DFT results

Task: estimate the r2SCAN+D3(BJ) result for C16H22O8 (space group P-1).
Answer: bulk modulus K 11 GPa

Q: What does optPBE-vdW give for Zn2SiSe4 (space group Fd-3m) (lattice fixed to that of Ni2SiSe4)?
A: The bulk modulus K is 104 GPa.

Q: What does r²SCAN give for CuBiTe (space group C2/c)?
A: The bulk modulus K is 29 GPa.

Task: estimate the GGA-PBEsol result for LuPo (space group P6_3/mmc).
Answer: bulk modulus K 57 GPa

Task: estimate the MACE-MPA-0 (machine-learned potential) result for ZnPd2Ca2 (space group Immm).
Answer: bulk modulus K 57 GPa

Q: What does HSE give for Nb2Co2Al (space group Immm)?
A: The bulk modulus K is 208 GPa.

Task: estimate the PET-OMAD-S (machine-learned potential) result for Zn5Be2S7 (space group R3m).
Answer: bulk modulus K 80 GPa

Task: estimate the PET-OMat-S (machine-learned potential) result for NbAu3S2Se2 (space group Cmm2).
Answer: bulk modulus K 34 GPa

Task: estimate the SOGGA result for Sn4MgSe5 (space group I4/m).
Answer: bulk modulus K 56 GPa

Q: What does r²SCAN give for Ga4SiC4 (space group P6_3mc) (lattice fixed to that of Al4SiC4)?
A: The bulk modulus K is 216 GPa.

Task: estimate the PET-OMat-S (machine-learned potential) result for W4Nb2TaAl (space group C2/m).
Answer: bulk modulus K 223 GPa

Q: What does GGA-PBEsol give for Ag3Ir2Sc3 (space group P-62m)?
A: The bulk modulus K is 120 GPa.

Q: What does SevenNet-l3i5 (machine-learned potential) give for VKTe2O8 (space group C2/m)?
A: The bulk modulus K is 20 GPa.

Task: estimate the PET-MAD-S 1.6 (machine-learned potential) result for Sr4Au3Sb (space group I4/mmm).
Answer: bulk modulus K 40 GPa

Task: estimate the PET-OMat-S (machine-learned potential) result for ordered Ge0.3Si0.7 (space group Cm).
Answer: bulk modulus K 77 GPa

Q: What does MACE-MPA-0 (machine-learned potential) give for RhIrW6 (space group Pm-3)?
A: The bulk modulus K is 346 GPa.